Q: What does GGA-PBEsol give for GaZnCu2Te4 (#82) (+1% strain along [100], no Poisson relaxation)?
A: The electronic DOS in a window of about ±0.2 eV centered on the Fermi energy is 0.424 states/eV per atom, the strain energy is 0.761 meV/atom and the uniaxial stress (tension positive) is 0.881 GPa.

Task: estimate the r²SCAN result for Nb3Hf2Te4 (#8).
Answer: electronic DOS in a window of about ±0.2 eV centered on the Fermi energy 0.392 states/eV per atom

Task: estimate the GGA-PBEsol result for Ga2Pt4ZrMg (#38) (biaxially strained by +1% in the (001) plane).
Answer: electronic DOS in a window of about ±0.2 eV centered on the Fermi energy 0.353 states/eV per atom, strain energy 2.010 meV/atom and avg. in-plane stress (+ = tension) 2.002 GPa

Q: What does r²SCAN give for InCoY (#12)?
A: The electronic DOS in a window of about ±0.2 eV centered on the Fermi energy is 0.860 states/eV per atom, the Hill shear modulus is 27.54 GPa, the Hill-averaged Young's modulus is 74.20 GPa, the polycrystalline Poisson's ratio ν (Hill average) is 0.347, the longitudinal acoustic velocity (polycrystalline average) is 4.077 km/s and the transverse sound velocity vt of the polycrystalline aggregate is 1.972 km/s.

Task: estimate the OFR2 result for Ta2Se3 (#11) (+3% (001) biaxial strain, out-of-plane dimension fixed).
Answer: electronic DOS in a window of about ±0.2 eV centered on the Fermi energy 0.453 states/eV per atom

Task: estimate the rMS-RPBEl result for MoVTi2C4 (#12).
Answer: electronic DOS in a window of about ±0.2 eV centered on the Fermi energy 0.386 states/eV per atom

Q: What does GGA-PBEsol give for Ni3PtFe3Mn (#8) (shear strain of +3.6% between the [010] and [001] directions) (remark: not the ground state)?
A: The electronic DOS in a window of about ±0.2 eV centered on the Fermi energy is 1.270 states/eV per atom, the spin polarization around the Fermi energy is 0.47 %, the largest atomic spin magnetic moment is 2.512 Bohr magnetons, the strain energy is 4.571 meV/atom and the shear stress τ is 3.551 GPa.

Q: What does HSE give for AlRu2Ti3 (#123)?
A: The electronic DOS in a window of about ±0.2 eV centered on the Fermi energy is 0.417 states/eV per atom, the Hill shear modulus is 98.04 GPa, the Hill-averaged Young's modulus is 251.8 GPa, the elastic tensor component C11 is 349.3 GPa, the elastic tensor component C12 is 98.93 GPa and the elastic tensor component C13 is 153.5 GPa.